First-principles data

compound  symmetry  system  functional  remark  energy of formation [eV]
MoW3  P4/mmm  neutral molybdenum on the tungsten site (Mo_W) (next to 4 Mo and 4 W), 32-atom cell, W-rich  DFT-PBEsol  -  0.04
CuMg2Y2  C2/c  neutral yttrium vacancy (V_Y), 30-atom cell, from the pure elements  DFT-PBEsol  -  1.83
Ti6CoS2  P31m  neutral Co-on-Ti antisite (11-fold site), 27-atom cell, from the pure elements  hybrid DFT (HSE06)  doubtful: it includes the strain energy of another functional's geometry  2.34
pyrite-type N2Pd  -  neutral nitrogen self-interstitial (N_i), 48-atom cell, Pd-rich  rev-vdW-DF2  doubtful: it includes the strain energy of another functional's geometry  2.72
AgAu5Si  P4/mmm  neutral silicon vacancy (V_Si), 28-atom cell, from the pure elements  hybrid DFT (HSE06)  doubtful: it includes the strain energy of another functional's geometry  0.52
In4N3P  Pm  neutral N vacancy (site 1 of 3), 32-atom cell, from the pure elements  DFT-PBEsol  -  0.85
AgPd9Zn2  P4/mmm  neutral zinc vacancy (V_Zn), 48-atom cell, from the pure elements  DFT-PBEsol  -  2.70
Hf5Ti2C7  C2/m  neutral C vacancy (site 4 of 4), 42-atom cell, from the pure elements  PET-OMat-S (machine-learned potential)  -  0.45
Ti4Zr2C5  R-3m  neutral Ti-on-Zr antisite, 33-atom cell, from the pure elements  hybrid DFT (HSE06)  doubtful: it includes the strain energy of another functional's geometry  0.86
Cd2Mg2O7Zn3  R3m  neutral zinc on the magnesium site (Zn_Mg) (site 2 of 2), 42-atom cell, from the pure elements  PET-OMat-S (machine-learned potential)  -  2.30
LaAg6Al6  C2/m  neutral Ag vacancy (site 2 of 3), 26-atom cell, from the pure elements  DFT (r2SCAN)  -  1.03
MoN6Nb2Zr3  P-6m2  neutral nitrogen vacancy (V_N) (site 2 of 3), 48-atom cell, from the pure elements  MACE-MPA-0 (machine-learned potential)  -  2.11